Relaxed structures from a DFT study of interstitial W in Bi3SbTe6 (R-3m)

They can include metastable forms and reference structures, such as a clean host or a free molecule. Learned potentials proposed many of the starting structures, and made any amorphous part.

A periodic cell (Bi18Sb6Te36W, charge +4, net moment 2 μB), relaxed in DD-RSH-CAM:
61
Lattice="-4.3691 -2.5225 -10.4233 8.7383 5.045 -10.4233 0 -15.1351 0" pbc="T T T"
Bi 4.476 -0.068 -18.825
Sb 4.323 -7.528 -18.729
Te 2.029 1.164 -17.185
Te 2.222 -6.281 -17.082
Te 4.408 -2.531 -17.061
Te 4.319 -10.018 -17.043
Te 4.442 2.558 -14.283
Te 2.25 -8.797 -14.219
Te 6.52 -8.748 -14.23
Te -0.013 -5.086 -14.228
Te 4.328 -5.066 -14.198
Te 6.616 -1.215 -14.215
Te 0.021 -12.839 -14.085
Te 2.006 -1.127 -14.073
Bi -2.265 -11.38 -12.461
Bi 2.339 -11.316 -12.473
Bi 0.041 -7.63 -12.48
Sb 4.361 -7.507 -12.541
Bi -2.172 -3.902 -12.459
Bi 2.115 -3.836 -12.458
Bi 6.526 -3.715 -12.483
Bi 4.492 0.117 -12.455
Bi 6.624 3.826 -12.542
Sb -0.02 -15.132 -12.122
Te 4.385 -10.075 -10.515
Te 6.583 1.268 -10.515
Te 2.178 -13.875 -10.411
Te 0.019 -10.129 -10.431
Te -2.179 -6.313 -10.425
Te 2.184 -6.308 -10.423
Te 6.549 -6.299 -10.424
Te 4.344 -2.486 -10.427
Te -2.204 -13.872 -10.326
Te -0.016 -2.542 -10.329
Sb 4.391 -12.585 -8.694
Bi -0.108 -12.724 -8.366
Bi -2.155 -8.892 -8.376
Bi 2.246 -8.755 -8.419
Bi 6.547 -8.704 -8.409
Bi 4.324 -4.989 -8.369
Bi 2.026 -1.305 -8.382
Bi 6.649 -1.24 -8.42
Bi -2.249 -16.431 -8.306
Sb 0.007 -5.103 -8.311
Te 2.354 -11.469 -6.752
Te 4.357 0.198 -6.762
Te 0.038 -7.546 -6.655
Te -2.251 -11.387 -6.626
Te 4.382 -7.529 -6.637
Te -2.146 -3.86 -6.615
Te 2.117 -3.823 -6.627
Te -0.068 -0.039 -6.557
W 4.369 2.494 -5.23
Te -0.043 -10.084 -3.802
Te 2.147 -6.328 -3.775
Te 0.048 -2.593 -3.809
Te 2.35 -13.776 -3.649
Sb 0.049 -5.077 -2.108
Bi -0.101 -12.539 -2.018
Te 0.002 -7.57 -0.006
Te 0.004 0.002 -0.004

A periodic cell (Bi18Sb6Te36W, charge +3, net moment 3 μB), relaxed in DD-RSH-CAM:
61
Lattice="-4.3691 -2.5225 -10.4233 8.7383 5.045 -10.4233 0 -15.1351 0" pbc="T T T"
Sb 4.334 -7.543 -18.763
Bi 4.453 -0.069 -18.823
Te 4.333 -10.018 -17.055
Te 2.231 -6.293 -17.097
Te 4.403 -2.532 -17.054
Te 2.079 1.199 -17.14
Te 4.428 2.555 -14.28
Te 2.257 -8.798 -14.202
Te 6.511 -8.761 -14.216
Te -0.009 -5.082 -14.224
Te 4.337 -5.08 -14.181
Te 6.616 -1.213 -14.201
Te 0.026 -12.761 -14.131
Te 2.072 -1.162 -14.13
Bi -2.258 -11.378 -12.454
Bi 2.337 -11.317 -12.455
Bi 0.041 -7.617 -12.477
Sb 4.367 -7.524 -12.506
Bi -2.164 -3.886 -12.454
Bi 2.125 -3.833 -12.456
Bi 6.531 -3.724 -12.479
Bi 4.475 0.115 -12.453
Bi 6.611 3.816 -12.524
Sb 0.015 0.01 -12.234
Te 4.384 -10.078 -10.486
Te 6.571 1.267 -10.486
Te -2.202 -13.876 -10.36
Te 0.02 -10.127 -10.427
Te -2.18 -6.312 -10.426
Te 2.185 -6.305 -10.426
Te 6.55 -6.3 -10.426
Te -0.012 -2.537 -10.36
Te 4.347 -2.487 -10.426
Te 2.184 1.261 -10.419
Sb 4.354 2.514 -8.583
Bi -0.102 -12.725 -8.391
Bi -2.163 -8.885 -8.375
Bi 2.243 -8.773 -8.411
Bi 6.537 -8.721 -8.4
Bi 4.33 -4.997 -8.373
Bi 2.036 -1.293 -8.393
Bi 6.631 -1.236 -8.41
Bi -2.236 -16.424 -8.326
Sb 0.003 -5.089 -8.34
Te 2.283 -11.435 -6.706
Te 0.033 -7.534 -6.673
Te 4.348 0.127 -6.706
Te -2.248 -11.395 -6.647
Te 4.378 -7.532 -6.632
Te -2.14 -3.85 -6.633
Te 2.115 -3.817 -6.647
Te -0.055 -0.032 -6.568
W 4.368 2.521 -5.229
Te -0.035 -10.08 -3.801
Te 2.137 -6.317 -3.755
Te 0.038 -2.593 -3.794
Te 2.302 1.33 -3.703
Sb 0.036 -5.067 -2.081
Bi -0.078 -12.543 -2.028
Te 0.001 -7.568 -0.004
Te 0.003 0.002 -0.003

A periodic cell (Bi18Sb6Te36W, charge +2, net moment 2 μB), relaxed in DD-RSH-CAM:
61
Lattice="-4.3691 -2.5225 -10.4233 8.7383 5.045 -10.4233 0 -15.1351 0" pbc="T T T"
Sb 4.339 -7.55 -18.787
Bi 4.42 -0.059 -18.82
Te 4.342 -10.017 -17.086
Te 2.226 -6.297 -17.133
Te 4.384 -2.527 -17.06
Te 2.244 1.294 -16.965
Te 4.442 2.563 -14.262
Te 0.035 -12.819 -14.172
Te 2.265 -8.815 -14.184
Te 6.524 -8.763 -14.205
Te -0.012 -5.106 -14.247
Te 4.336 -5.074 -14.198
Te 6.603 -1.198 -14.184
Te 2.025 -1.124 -14.172
Bi -2.245 -11.371 -12.52
Bi 2.332 -11.326 -12.457
Bi 0.02 -7.631 -12.486
Bi -2.139 -3.83 -12.497
Bi 2.137 -3.825 -12.521
Bi 6.512 -3.735 -12.486
Bi 4.464 0.115 -12.457
Bi 6.625 3.825 -12.497
Sb 4.383 -7.572 -12.45
Sb 0.058 0.034 -12.216
Te 4.384 -10.065 -10.5
Te 2.188 -6.304 -10.452
Te 6.581 1.26 -10.5
Te -2.19 -13.866 -10.37
Te 0.011 -10.136 -10.431
Te -2.189 -6.294 -10.446
Te 6.562 -6.316 -10.444
Te -4.345 -2.508 -10.435
Te 0.002 -2.531 -10.371
Te 4.335 -2.489 -10.429
Te 2.158 1.246 -10.416
Bi -0.083 -12.707 -8.38
Bi -2.184 -8.864 -8.405
Bi 2.239 -8.791 -8.432
Bi 6.528 -8.755 -8.394
Sb 0 -5.079 -8.366
Bi 4.34 -5.026 -8.405
Bi -2.199 -1.269 -8.353
Bi 2.061 -1.285 -8.379
Bi 6.615 -1.234 -8.432
Sb 4.303 2.485 -8.171
Te -2.262 -11.381 -6.664
Te 0.029 -7.537 -6.711
Te -2.136 -3.843 -6.664
Te 2.121 -3.837 -6.665
Te -0.037 -15.154 -6.556
Te 4.372 -7.549 -6.636
Te 2.102 -11.32 -6.521
Te 4.358 -0.086 -6.522
W 4.359 2.517 -5.43
Te 2.29 -13.809 -3.824
Te -0.054 -10.073 -3.825
Te 2.142 -6.32 -3.774
Te 0.042 -2.582 -3.78
Bi -0.019 -12.549 -2.071
Sb 0.002 -5.033 -2.026
Te 0.004 -7.566 -0.028

A periodic cell (Bi18Sb6Te36W, charge +1, net moment 1 μB), relaxed in DD-RSH-CAM:
61
Lattice="-4.3691 -2.5225 -10.4233 8.7383 5.045 -10.4233 0 -15.1351 0" pbc="T T T"
Sb 4.335 -7.553 -18.788
Bi 4.403 -0.042 -18.805
Te 4.336 -10.013 -17.077
Te 2.211 -6.296 -17.123
Te 4.378 -2.523 -17.064
Te 2.224 1.281 -16.965
Te 4.439 2.562 -14.264
Te 0.023 -12.827 -14.193
Te 2.262 -8.805 -14.189
Te 6.531 -8.757 -14.213
Te -0.016 -5.119 -14.243
Te 4.331 -5.067 -14.211
Te 6.611 -1.203 -14.19
Te 2.015 -1.128 -14.193
Bi -2.258 -11.367 -12.5
Bi 2.314 -11.327 -12.466
Bi 0.007 -7.625 -12.486
Sb 4.384 -7.566 -12.454
Bi -2.139 -3.807 -12.5
Bi 2.133 -3.838 -12.5
Bi 6.509 -3.749 -12.487
Bi 4.455 0.101 -12.464
Bi 6.622 3.824 -12.502
Sb 0.078 0.045 -12.236
Te 4.383 -10.058 -10.515
Te -2.183 -6.294 -10.454
Te 2.195 -6.296 -10.47
Te 6.564 -6.31 -10.454
Te 6.589 1.257 -10.515
Te 0.016 -10.153 -10.433
Te -4.342 -2.505 -10.441
Te 4.323 -2.476 -10.432
Te 2.166 1.251 -10.413
Te -2.193 -13.869 -10.348
Te -0.001 -2.531 -10.348
Bi -0.062 -12.685 -8.376
Bi -2.192 -8.859 -8.409
Bi 2.23 -8.826 -8.421
Bi 6.534 -8.779 -8.379
Sb -0.004 -5.08 -8.366
Bi 4.34 -5.036 -8.41
Bi 2.09 -1.278 -8.374
Bi 6.58 -1.224 -8.421
Bi -2.189 -1.265 -8.349
Sb 4.327 -12.635 -8.139
Te -2.272 -11.372 -6.663
Te 0.022 -7.549 -6.701
Te -2.136 -3.852 -6.653
Te 2.126 -3.851 -6.664
Te -0.024 -15.147 -6.558
Te 4.373 -7.555 -6.641
Te 2.094 -11.296 -6.489
Te 4.374 -0.107 -6.49
W 4.362 2.517 -5.441
Te 2.314 -13.795 -3.836
Te -0.067 -10.071 -3.821
Te 2.147 -6.327 -3.788
Te 0.05 -2.579 -3.786
Bi 0 -12.561 -2.076
Sb 0.008 -5.034 -2.03
Te 0.014 -7.564 -0.047

A periodic cell (Bi18Sb6Te36W), relaxed in DD-RSH-CAM:
61
Lattice="-4.3691 -2.5225 -10.4233 8.7383 5.045 -10.4233 0 -15.1351 0" pbc="T T T"
Sb 4.344 -7.566 -18.8
Bi 4.354 -0.02 -18.78
Te 4.332 -10.024 -17.083
Te 2.2 -6.31 -17.091
Te 4.373 -2.519 -17.033
Te 2.251 1.298 -16.893
Te -0.015 -5.116 -14.26
Te 0.045 -12.886 -14.211
Te 2.264 -8.803 -14.182
Te 6.529 -8.744 -14.213
Te 4.339 -5.058 -14.235
Te 6.614 -1.204 -14.183
Te 1.973 -1.081 -14.211
Te 4.441 2.564 -14.242
Bi -2.225 -11.379 -12.544
Bi 2.312 -11.324 -12.453
Bi -0.002 -7.608 -12.479
Bi -2.128 -3.796 -12.506
Bi 2.14 -3.804 -12.545
Bi 6.519 -3.765 -12.48
Bi 4.456 0.097 -12.452
Bi 6.626 3.826 -12.5
Sb 4.392 -7.553 -12.445
Sb 0.06 0.036 -12.25
Te 4.377 -10.048 -10.528
Te -2.188 -6.288 -10.458
Te 2.196 -6.277 -10.473
Te 6.567 -6.317 -10.456
Te 6.594 1.247 -10.528
Te 0.013 -10.149 -10.428
Te -4.343 -2.507 -10.43
Te 4.324 -2.481 -10.427
Te 2.157 1.246 -10.396
Te -2.227 -13.853 -10.337
Te -0.004 -2.569 -10.338
Bi -0.056 -12.672 -8.372
Bi -2.196 -8.85 -8.395
Bi 2.218 -8.787 -8.403
Bi 6.529 -8.832 -8.355
Sb -0.012 -5.069 -8.377
Bi 4.347 -5.044 -8.395
Bi -2.18 -1.258 -8.359
Bi 2.104 -1.279 -8.371
Bi 6.609 -1.257 -8.405
Sb 4.305 2.485 -8.152
Te -2.284 -11.372 -6.657
Te 0.005 -7.555 -6.669
Te 2.118 -3.861 -6.659
Te -2.147 -3.849 -6.661
Te -0.014 -15.141 -6.556
Te 4.375 -7.563 -6.609
Te 2.101 -11.303 -6.534
Te 4.373 -0.094 -6.54
W 4.339 2.505 -5.484
Te 2.333 -13.783 -3.85
Te -0.065 -10.069 -3.838
Te 2.158 -6.327 -3.812
Te 0.059 -2.588 -3.789
Bi 0.017 -12.556 -2.08
Sb 0.023 -5.033 -2.022
Te 0.031 -7.573 -0.05

A periodic cell (Bi18Sb6Te36W, charge -2), relaxed in DD-RSH-CAM:
61
Lattice="-4.3691 -2.5225 -10.4233 8.7383 5.045 -10.4233 0 -15.1351 0" pbc="T T T"
Sb 4.35 -7.591 -18.847
Bi 4.295 -0.07 -18.78
Te 2.158 -13.857 -17.055
Te 4.348 -10.003 -17.116
Te 2.225 -6.387 -16.971
Te 4.431 -2.508 -16.921
Te 4.42 -12.566 -14.402
Te 0.109 -12.754 -14.281
Te 0.028 -5.071 -14.282
Te 4.387 -4.926 -14.298
Te 2.116 -1.25 -14.323
Te 6.681 -1.208 -14.334
Te 2.236 -8.815 -14.185
Te 6.513 -8.771 -14.195
Bi 4.438 0.039 -12.67
Bi 2.193 -3.774 -12.555
Sb 0.004 -0.032 -12.567
Bi 2.246 -11.399 -12.532
Bi -2.183 -11.347 -12.518
Sb 4.386 -7.596 -12.46
Bi -2.159 -3.794 -12.484
Bi 6.567 -3.734 -12.544
Bi 6.552 3.769 -12.541
Bi 0.04 -7.551 -12.427
Te -4.21 -10.138 -10.591
Te 4.399 -9.908 -10.603
Te -0.094 -2.589 -10.534
Te 6.455 1.184 -10.466
Te -2.162 -13.866 -10.415
Te 0.044 -10.151 -10.421
Te -2.194 -6.323 -10.421
Te 2.202 -6.293 -10.407
Te 6.528 -6.234 -10.428
Te 4.39 -2.365 -10.386
Te 2.317 1.197 -10.412
Te 8.712 5.029 -10.428
W 4.388 0.064 -8.707
Sb 4.297 -12.396 -8.419
Bi -2.209 -8.852 -8.378
Bi 2.173 -8.845 -8.392
Bi 6.516 -8.808 -8.398
Sb -0.041 -5.087 -8.43
Bi 6.75 -1.41 -8.363
Bi -2.204 -1.275 -8.406
Bi 0.014 -12.657 -8.293
Bi 4.349 -5.022 -8.288
Bi 1.979 -1.366 -8.323
Te -2.251 -11.405 -6.656
Te 0.011 -7.549 -6.68
Te -2.174 -3.842 -6.706
Te 4.338 -7.567 -6.582
Te 2.091 -3.884 -6.557
Te -0.099 -15.15 -6.48
Te 2.194 -11.386 -6.54
Te 4.311 0.002 -6.163
Te -0.02 -2.606 -3.867
Te 2.198 -13.816 -3.792
Te -0.007 -10.094 -3.847
Te 2.177 -6.267 -3.799
Sb 0.026 -5.062 -2.123
Bi -0.003 -12.577 -1.989

A periodic cell (Bi18Sb6Te36W, charge -4), relaxed in DD-RSH-CAM:
61
Lattice="-4.3691 -2.5225 -10.4233 8.7383 5.045 -10.4233 0 -15.1351 0" pbc="T T T"
Te 4.389 -5.105 -20.78
Sb 4.456 -7.583 -18.838
Bi 4.261 -0.058 -18.699
Te 2.389 -6.337 -17.111
Te 2.092 -13.847 -16.97
Te 4.367 -10.027 -16.955
Te 4.324 -2.566 -16.946
Te 0.05 -5.042 -15.165
Te 4.436 -12.566 -14.176
Te 2.232 -8.68 -14.163
Te 0.039 -12.642 -14.12
Te 6.567 -8.812 -14.12
Te 4.362 -5.095 -14.117
Te 2.16 -1.274 -14.114
Te 6.652 -1.227 -14.099
Bi 1.327 -4.285 -12.555
Bi 2.267 -11.232 -12.468
Sb 4.387 -7.505 -12.521
Bi -0.177 -7.076 -12.526
Bi -1.837 -4.192 -12.535
Bi 6.561 -3.774 -12.461
Sb 0.084 -0.042 -12.517
Bi 4.406 -0.031 -12.457
Bi -2.123 -11.283 -12.374
Bi 6.667 3.768 -12.377
Te -2.12 -13.829 -10.435
Te 2.225 -13.793 -10.399
Te 4.459 -10.09 -10.431
Te 6.662 -6.345 -10.394
Te 4.357 -2.55 -10.398
Te 6.538 1.275 -10.36
Te 0.02 -10.033 -10.335
Te -4.295 -2.564 -10.328
Te 2.267 -6.346 -10.171
Te 0.018 -2.458 -10.168
Te -2.247 -6.356 -10.128
Sb 4.416 -12.561 -8.411
Bi 0.051 -12.513 -8.351
Bi 4.49 -5.168 -8.444
Bi 6.526 -1.297 -8.429
Bi 2.156 -1.124 -8.44
Bi -2.272 -8.92 -8.278
Bi 6.682 -8.864 -8.345
Bi 2.236 -8.821 -8.272
Sb -0.08 -5.109 -8.345
Bi -2.141 -1.252 -8.262
Te 2.146 -3.826 -6.834
Te 4.466 0.16 -6.684
Te -2.185 -11.476 -6.551
Te -0.042 -7.586 -6.607
Te -2.206 -3.841 -6.603
Te 0.047 -15.079 -6.538
Te 2.257 -11.416 -6.54
Te 4.455 -7.58 -6.537
Te 2.077 -6.438 -4.232
Te -0.15 -2.577 -4.237
W 2.2 -3.792 -4.117
Te 0.094 -10.093 -3.753
Te 2.353 1.205 -3.743
Sb 0.443 -4.822 -2.129
Bi 0.159 -12.635 -2.044

A periodic cell (Bi18Sb6Te36W, charge -3, net moment 1 μB), relaxed in DD-RSH-CAM:
61
Lattice="-4.3691 -2.5225 -10.4233 8.7383 5.045 -10.4233 0 -15.1351 0" pbc="T T T"
Bi 2.724 -3.892 -18.792
Sb 4.177 -7.145 -18.663
Bi 4.474 -0.786 -18.661
Te 4.349 -9.95 -17.135
Te 2.227 1.127 -17.138
W 4.447 -5.1 -16.751
Te 2.094 -6.479 -16.697
Te 4.32 -2.512 -16.119
Te 0.102 -12.682 -14.3
Te 0.046 -4.987 -14.292
Te 4.395 2.504 -14.311
Te 2.276 -8.878 -14.239
Te 6.526 -8.824 -14.166
Te 6.672 -1.175 -14.179
Te 2.029 -1.173 -14.101
Te 4.329 -5.195 -14.003
Bi -2.057 -11.344 -12.586
Bi 0.039 -7.549 -12.593
Bi 2.187 -11.338 -12.476
Bi 6.656 -3.778 -12.501
Bi -2.145 -3.746 -12.523
Bi 4.389 0.082 -12.459
Bi 6.571 3.69 -12.5
Sb -0.078 -15.045 -12.394
Sb 4.467 -7.739 -12.32
Bi 2.127 -3.665 -12.342
Te -2.058 -6.19 -10.608
Te 6.603 1.272 -10.558
Te 0.036 -10.05 -10.494
Te 6.504 -6.346 -10.524
Te 4.414 -2.516 -10.454
Te 2.155 -13.848 -10.418
Te -2.237 -13.747 -10.406
Te 4.403 -10.156 -10.401
Te 2.223 -6.324 -10.408
Te -0.035 -2.434 -10.449
Bi 4.286 -5.071 -8.482
Bi -2.26 -16.366 -8.38
Bi -0.067 -12.563 -8.398
Bi 6.575 -8.875 -8.366
Bi 2.133 -8.842 -8.388
Sb -0.056 -5.074 -8.432
Bi 2.225 -1.211 -8.398
Bi -2.648 -8.767 -8.333
Sb 4.442 2.457 -8.309
Te -2.178 -3.896 -6.769
Te -0.019 -15.107 -6.657
Te 2.257 -11.407 -6.684
Te -0.075 -7.477 -6.746
Te 2.163 -3.79 -6.723
Te 4.489 -0.003 -6.741
Te 4.377 -7.567 -6.649
Te -1.998 -11.386 -6.11
Te 2.19 -6.238 -3.875
Te 0.04 -2.482 -3.897
Te 2.25 -13.734 -3.798
Te 0.092 -10.058 -3.831
Sb 0.082 -4.955 -2.152
Bi 0.036 -12.656 -2.014
Te 0.101 -7.512 -0.312
Te 0.025 -0.028 -0.049

A periodic cell (Bi18Sb6Te36W, charge +2, net moment 4 μB), relaxed in DD-RSH-CAM with forces of up to 0.12 eV/Å left:
61
Lattice="-4.3691 -2.5225 -10.4233 8.7383 5.045 -10.4233 0 -15.1351 0" pbc="T T T"
Sb 4.344 -7.563 -18.76
Bi 4.429 -0.08 -18.847
Te 4.342 -10.019 -17.072
Te 2.24 -6.301 -17.099
Te 4.403 -2.538 -17.062
Te 2.115 1.22 -17.116
Te 4.414 2.548 -14.259
Te 0.007 -12.749 -14.156
Te 2.255 -8.814 -14.2
Te 6.508 -8.772 -14.199
Te 0.002 -5.085 -14.229
Te 4.339 -5.098 -14.177
Te 2.073 -1.189 -14.156
Te 6.602 -1.207 -14.201
Bi 2.28 -11.341 -12.473
Bi 0.039 -7.617 -12.494
Sb 4.376 -7.551 -12.479
Bi 6.53 -3.725 -12.494
Bi 4.426 0.077 -12.473
Bi 6.605 3.813 -12.501
Bi -2.246 -11.344 -12.448
Bi -2.146 -3.875 -12.448
Bi 2.161 -3.842 -12.448
Sb 0.012 0.007 -12.251
Te 4.377 -10.081 -10.46
Te 6.565 1.264 -10.46
Te -2.192 -13.873 -10.378
Te 0.022 -10.124 -10.427
Te -2.18 -6.31 -10.431
Te 2.188 -6.303 -10.433
Te 6.553 -6.299 -10.43
Te -4.36 -2.517 -10.432
Te -0.004 -2.529 -10.379
Te 4.349 -2.487 -10.426
Te 2.183 1.261 -10.408
Sb 4.349 2.51 -8.517
Bi -0.066 -12.691 -8.383
Bi -2.168 -8.884 -8.366
Bi 2.214 -8.762 -8.433
Bi 6.515 -8.738 -8.423
Bi 4.33 -5.002 -8.366
Bi 2.083 -1.278 -8.383
Bi 6.626 -1.267 -8.433
Sb -0.009 -5.068 -8.338
Bi -2.223 -1.283 -8.342
Te 2.256 -11.387 -6.668
Te 0.03 -7.521 -6.675
Te 4.375 0.081 -6.668
Te -2.239 -11.394 -6.642
Te 4.373 -7.529 -6.639
Te -2.135 -3.841 -6.649
Te 2.12 -3.809 -6.642
Te -0.039 -0.021 -6.586
W 4.367 2.521 -5.271
Te -0.033 -10.068 -3.806
Te 2.123 -6.307 -3.753
Te 0.028 -2.591 -3.775
Te 2.303 1.33 -3.713
Sb 0.016 -5.047 -2.056
Bi -0.06 -12.533 -2.025
Te 0.004 -7.565 -0.009

A periodic cell (Bi18Sb6Te36W, net moment 2 μB), relaxed in DD-RSH-CAM:
61
Lattice="-4.3691 -2.5225 -10.4233 8.7383 5.045 -10.4233 0 -15.1351 0" pbc="T T T"
Sb 4.351 -7.576 -18.791
Bi 4.364 -0.058 -18.824
Te 4.339 -10.015 -17.087
Te 2.227 -6.305 -17.112
Te 4.397 -2.525 -17.049
Te 2.209 1.273 -16.969
Te 0.009 -12.809 -14.241
Te 2.261 -8.811 -14.188
Te 6.527 -8.762 -14.194
Te -0.001 -5.111 -14.238
Te 4.343 -5.069 -14.197
Te 2.021 -1.15 -14.243
Te 6.605 -1.202 -14.187
Te 4.427 2.555 -14.245
Bi -2.245 -11.341 -12.48
Bi 2.264 -11.349 -12.486
Bi 0.012 -7.616 -12.487
Bi -2.127 -3.804 -12.492
Bi 2.161 -3.84 -12.481
Bi 6.52 -3.749 -12.487
Bi 4.41 0.069 -12.486
Bi 6.608 3.815 -12.479
Sb 4.39 -7.589 -12.428
Sb 0.076 0.044 -12.292
Te 4.379 -10.061 -10.491
Te 2.2 -6.292 -10.459
Te 6.583 1.254 -10.491
Te -2.185 -13.87 -10.362
Te 0.027 -10.144 -10.421
Te -2.178 -6.288 -10.446
Te 6.572 -6.31 -10.445
Te -4.343 -2.507 -10.436
Te 0.002 -2.524 -10.362
Te 4.335 -2.471 -10.42
Te 2.149 1.241 -10.441
Bi -0.049 -12.672 -8.377
Bi -2.185 -8.856 -8.394
Bi 2.217 -8.782 -8.424
Bi 6.501 -8.805 -8.399
Sb -0.017 -5.056 -8.37
Bi 4.346 -5.031 -8.395
Bi -2.19 -1.266 -8.351
Bi 2.107 -1.274 -8.376
Bi 6.613 -1.258 -8.426
Sb 4.298 2.481 -8.162
Te -2.254 -11.371 -6.657
Te 0.022 -7.531 -6.69
Te -2.135 -3.849 -6.662
Te 2.134 -3.835 -6.658
Te -0.019 -15.144 -6.57
Te 4.379 -7.54 -6.627
Te 2.109 -11.297 -6.512
Te 4.383 -0.091 -6.516
W 4.342 2.508 -5.441
Te 2.296 -13.806 -3.856
Te -0.052 -10.061 -3.816
Te 2.15 -6.314 -3.774
Te 0.045 -2.58 -3.769
Bi 0.009 -12.553 -2.067
Sb -0.009 -5.017 -2.004
Te 0.02 -7.562 -0.035

A periodic cell (Bi18Sb6Te36W), relaxed in DD-RSH-CAM with forces of up to 0.10 eV/Å left:
61
Lattice="-4.3691 -2.5225 -10.4233 8.7383 5.045 -10.4233 0 -15.1351 0" pbc="T T T"
Sb 4.341 -7.566 -18.787
Bi 4.358 -0.028 -18.809
Te 4.331 -10.025 -17.098
Te 2.206 -6.315 -17.09
Te 4.369 -2.515 -17.04
Te 2.244 1.295 -16.95
Te 0.029 -12.896 -14.202
Te 2.27 -8.798 -14.176
Te 6.524 -8.744 -14.203
Te -0.005 -5.114 -14.238
Te 4.346 -5.064 -14.233
Te 6.622 -1.202 -14.177
Te 1.957 -1.092 -14.201
Te 4.446 2.566 -14.248
Bi -2.227 -11.362 -12.527
Bi 2.289 -11.353 -12.476
Bi -0.001 -7.616 -12.487
Bi -2.129 -3.788 -12.5
Bi 2.153 -3.815 -12.527
Bi 6.512 -3.761 -12.486
Bi 4.419 0.091 -12.476
Bi 6.63 3.829 -12.498
Sb 4.395 -7.558 -12.435
Sb 0.057 0.032 -12.234
Te 4.369 -10.056 -10.537
Te -2.182 -6.285 -10.452
Te 2.201 -6.279 -10.467
Te 6.573 -6.314 -10.452
Te 6.583 1.245 -10.537
Te 0.017 -10.149 -10.425
Te -4.348 -2.51 -10.439
Te 4.327 -2.478 -10.425
Te 2.165 1.25 -10.401
Te -2.22 -13.85 -10.338
Te 0.002 -2.565 -10.339
Bi -0.044 -12.665 -8.371
Bi -2.196 -8.853 -8.391
Bi 2.214 -8.794 -8.393
Bi 6.524 -8.824 -8.385
Sb -0.013 -5.068 -8.364
Bi 4.343 -5.042 -8.391
Bi -2.185 -1.262 -8.369
Bi 2.116 -1.273 -8.372
Bi 6.6 -1.255 -8.394
Sb 4.321 2.495 -8.144
Te -2.279 -11.375 -6.657
Te 0.004 -7.544 -6.668
Te 2.118 -3.855 -6.658
Te -2.149 -3.85 -6.674
Te -0.017 -15.143 -6.572
Te 4.375 -7.571 -6.616
Te 2.108 -11.3 -6.531
Te 4.376 -0.092 -6.534
W 4.341 2.506 -5.488
Te 2.341 -13.781 -3.845
Te -0.063 -10.06 -3.815
Te 2.158 -6.317 -3.81
Te 0.058 -2.591 -3.779
Bi 0.023 -12.562 -2.076
Sb 0.02 -5.029 -2.012
Te 0.031 -7.567 -0.044

A periodic cell (Bi18Sb6Te36W, charge -2, net moment 2 μB), relaxed in DD-RSH-CAM:
61
Lattice="-4.3691 -2.5225 -10.4233 8.7383 5.045 -10.4233 0 -15.1351 0" pbc="T T T"
Sb 4.358 -7.589 -18.846
Bi 4.281 -0.066 -18.805
Te 4.353 -10.012 -17.126
Te 2.167 -13.855 -17.048
Te 2.232 -6.392 -16.974
Te 4.439 -2.496 -16.951
Te 4.399 -12.575 -14.369
Te 0.106 -12.737 -14.263
Te 0.028 -5.101 -14.263
Te 4.388 -4.943 -14.274
Te 2.118 -1.254 -14.345
Te 6.656 -1.232 -14.301
Te 2.232 -8.818 -14.174
Te 6.511 -8.781 -14.17
Bi 4.403 0.027 -12.658
Bi 2.195 -3.764 -12.557
Sb 0.014 -0.029 -12.574
Bi 2.242 -11.401 -12.509
Bi -2.199 -11.349 -12.506
Sb 4.383 -7.61 -12.451
Bi -2.147 -3.782 -12.502
Bi 6.559 -3.742 -12.517
Bi 6.564 3.749 -12.549
Bi 0.046 -7.543 -12.405
Te -4.226 -10.126 -10.579
Te 4.406 -9.93 -10.589
Te -0.118 -2.595 -10.569
Te -2.158 -13.872 -10.416
Te 0.04 -10.147 -10.425
Te -2.194 -6.312 -10.434
Te 2.205 -6.274 -10.412
Te 6.537 -6.247 -10.43
Te 4.378 -2.382 -10.397
Te 2.29 1.199 -10.417
Te 6.476 1.203 -10.414
Te 8.723 5.035 -10.436
W 4.349 0.04 -8.727
Sb 4.322 -12.417 -8.396
Bi -2.209 -8.832 -8.404
Bi 2.181 -8.831 -8.4
Bi 6.529 -8.822 -8.408
Sb -0.028 -5.069 -8.419
Bi -2.185 -1.271 -8.391
Bi 0.015 -12.656 -8.302
Bi 4.357 -5.016 -8.293
Bi 1.96 -1.357 -8.346
Bi 6.745 -1.387 -8.347
Te -2.248 -11.383 -6.681
Te 0.007 -7.534 -6.698
Te -2.155 -3.833 -6.7
Te 2.188 -11.356 -6.567
Te 4.359 -7.57 -6.612
Te 2.118 -3.876 -6.582
Te -0.078 -15.119 -6.492
Te 4.326 -0.045 -6.144
Te -0.045 -2.623 -3.895
Te 2.2 -13.812 -3.801
Te -0.02 -10.097 -3.827
Te 2.166 -6.27 -3.767
Sb 0.014 -5.049 -2.134
Bi 0.015 -12.577 -1.986
